First-principles data

[PBEsol] (101) surface of α-cristobalite SiO2 with 4.9 Q³ silanols/nm², band of the twist of CH2 bonded to two C (mixed with the rock of CH3 bonded to C; one mode per cell) at the reacting site before the step O-Ru(EtCp)* + N2H4 → O-Ru(NHNH2)* + EtCpH (earlier: Ru(EtCp)(dmpd) binds at O-H and loses dmpd as Hdmpd; dmpd = 2,4-dimethylpentadienyl), cell covering 1.6 square nanometres (remark: not checked against measurements; another conformer than in r2SCAN+rVV10): IR intensity per cell with the field normal to the surface = 0.1 km/mol